Calculated properties

When ScAl3B2N6 (P1) is calculated with MS2 (remark: doubtful: it includes the strain energy of another functional's geometry), the E_f is -1.30 eV/atom. When HfZrTi2O8 (P2) is calculated with TPSS (remark: doubtful: it includes the strain energy of another functional's geometry), the E_f is -3.26 eV/atom. When Al4NbC4 (P-3m1) is calculated with rev-vdW-DF2 (remark: doubtful: it includes the strain energy of another functional's geometry), the E_f is -0.24 eV/atom. When TlGaSeTe (Cm) is calculated with rev-vdW-DF2, the E_f is -0.24 eV/atom. When PbSiSb2 (R3m) is calculated with r²SCAN+rVV10, the E_f is 0.23 eV/atom. We ran PET-OMat-S (machine-learned potential) on InAlAsSb (Pmm2) and found that its E_f is -0.21 eV/atom. When AgSb2Au (Cmmm) is calculated with MS2 (remark: doubtful: it includes the strain energy of another functional's geometry), the E_f is 0.19 eV/atom. We ran PBE+D3(BJ) on KCuO (I4/mmm) (remark: doubtful: it includes the strain energy of another functional's geometry) and found that its E_f is -0.96 eV/atom. When Ca2HfVO6 (P4/mmm) is calculated with PBEsol, the E_f is -2.97 eV/atom. When Mo2CoNiSi2 (R-3m) is calculated with PBEsol, the E_f is 0.06 eV/atom. We ran PBE on Er2Fe14Ga3C2 (C2/m) and found that its E_f is -0.15 eV/atom. When BaFe2TiO6 (P4/mmm) is calculated with PBEsol (remark: doubtful), the E_f is -1.81 eV/atom. We ran LAK on TiMo (Cmmm) and found that its E_f is -0.04 eV/atom. When SnZnO2 (P21/m) is calculated with PBE+rVV10L (remark: doubtful: it includes the strain energy of another functional's geometry), the E_f is -1.25 eV/atom. We ran LDA on Sn2CSi (R3m) (remark: doubtful: it includes the strain energy of another functional's geometry) and found that its E_f is 0.57 eV/atom. When Si2GeC (P-4m2) is calculated with PBE, the E_f is 0.32 eV/atom.